Computed values

## L10 CoPt (space group P4/mmm)
Meep, on r²SCAN results
wire-grid extinction ratio at 248 nm: 22.1 dB
wire-grid transmittance at 248 nm: 47 %

## MnVO4 (manganese vanadium oxide) (space group Imma, No. 74)
Meep, on r²SCAN with the gap of HSE06 results
wire-grid extinction ratio at 248 nm: 26.3 dB
wire-grid transmittance at 248 nm: 46 %

## Gd2CoSn6 (space group Cmmm)
Meep, on r²SCAN results
wire-grid extinction ratio at 248 nm: 25.9 dB
wire-grid transmittance at 248 nm: 50 %

## CuMgO2 (copper magnesium oxide) (space group Cmme, No. 67)
Meep, on r²SCAN with the gap of HSE06 results
wire-grid extinction ratio at 248 nm: 7.2 dB
wire-grid transmittance at 248 nm: 30 %

## SnSi3Te4 (space group R3m, No. 160)
Meep, on r²SCAN+rVV10 with the gap of HSE06 results
wire-grid extinction ratio at 248 nm: 20.9 dB
wire-grid transmittance at 248 nm: 46 %

## Lu7Pd2Te2 (space group Imm2)
Meep, on r²SCAN+rVV10 results
wire-grid extinction ratio at 248 nm: 31.3 dB
wire-grid transmittance at 248 nm: 44 %

## Bi3Se2 (bismuth selenide) (space group R-3m, No. 166)
Meep, on r²SCAN+rVV10 results
wire-grid extinction ratio at 248 nm: 16.5 dB
wire-grid transmittance at 248 nm: 47 %

## CuMnO2 (copper manganese oxide) (space group C2/m, No. 12), gap: own, wavelength: 248, period: 100, width: 30, height: 150
Meep, on r²SCAN+U results
wire-grid extinction ratio at 248 nm: 32.2 dB
wire-grid transmittance at 248 nm: 45 %

## 1T-zirconium ditelluride (space group P-3m1, No. 164)
Meep, on r²SCAN+D4 results
wire-grid extinction ratio at 248 nm: 30.0 dB
wire-grid transmittance at 248 nm: 45 %

## Ba3Ir2O9 (barium iridium oxide) (space group R-3m, No. 166), gap: own, wavelength: 248, period: 100, width: 30, height: 150
Meep, on r²SCAN results
wire-grid extinction ratio at 248 nm: 19.0 dB
wire-grid transmittance at 248 nm: 53 %

## intermetallic FeIr4 (space group I4/m, No. 87)
Meep, on r²SCAN results
wire-grid extinction ratio at 248 nm: 25.7 dB
wire-grid transmittance at 248 nm: 57 %

## Ca2NiGaO5 (calcium nickel gallium oxide) (space group Ima2, No. 46), gap: HSE06, wavelength: 248, period: 100, width: 30, height: 150
Meep, on r²SCAN results
wire-grid extinction ratio at 248 nm: 7.6 dB
wire-grid transmittance at 248 nm: 69 %

## La3Sb2Te (space group Immm), gap: HSE06, wavelength: 248, period: 100, width: 30, height: 150
Meep, on PBEsol results
wire-grid extinction ratio at 248 nm: 33.8 dB
wire-grid transmittance at 248 nm: 45 %

## Sc7Cl12 (scandium chloride) (space group R3, No. 146)
Meep, on r²SCAN with the gap of HSE06 results
wire-grid extinction ratio at 248 nm: 3.7 dB
wire-grid transmittance at 248 nm: 76 %

## Sr6Fe(CN2)2N3 (space group P21212)
Meep, on r²SCAN with the gap of HSE06 results
wire-grid extinction ratio at 248 nm: 15.2 dB
wire-grid transmittance at 248 nm: 55 %

## Co7Pt6 (space group R-3m)
Meep, on r²SCAN results
wire-grid extinction ratio at 248 nm: 22.1 dB
wire-grid transmittance at 248 nm: 48 %

## La4SbTe7 (space group P-4m2, No. 115)
Meep, on r²SCAN+rVV10 results
wire-grid extinction ratio at 248 nm: 33.5 dB
wire-grid transmittance at 248 nm: 45 %

## InGa2N3 (space group Cmc21)
Meep, on r²SCAN with the gap of HSE06 results
wire-grid extinction ratio at 248 nm: 9.5 dB
wire-grid transmittance at 248 nm: 71 %

## intermetallic VCr (space group Pm-3m, No. 221), gap: HSE06, wavelength: 248, period: 100, width: 30, height: 150
Meep, on r²SCAN results
wire-grid extinction ratio at 248 nm: 29.3 dB
wire-grid transmittance at 248 nm: 68 %

## 1T-HfTe2 (space group P-3m1), gap: HSE06, wavelength: 248, period: 100, width: 30, height: 225
Meep, on r²SCAN+D4 results
wire-grid extinction ratio at 248 nm: 61.1 dB
wire-grid transmittance at 248 nm: 28 %

## ErCu6O8Cl (space group Fm-3m, No. 225)
Meep, on r²SCAN+U results
wire-grid extinction ratio at 248 nm: 7.1 dB
wire-grid transmittance at 248 nm: 58 %

## Sc2C (discandium carbide) (space group P-3m1, No. 164)
Meep, on r²SCAN+D4 results
wire-grid extinction ratio at 248 nm: 24.0 dB
wire-grid transmittance at 248 nm: 44 %

## Cd4Se3S (space group Pmn21, No. 31), gap: HSE06, wavelength: 248, period: 100, width: 30, height: 300
Meep, on r²SCAN+rVV10 with the gap of HSE06 results
remark: a lower bound
wire-grid extinction ratio at 248 nm: 62.0 dB

## Bi2CoFeO6 (space group R3)
Meep, on r²SCAN with the gap of HSE06 results
wire-grid extinction ratio at 248 nm: 28.9 dB
wire-grid transmittance at 248 nm: 45 %